HISS predicts that EuZn2Ga2 in P4/nmm (remark: doubtful) has a N(E) within ~0.4 eV of E_F of 0.307 states/eV per atom.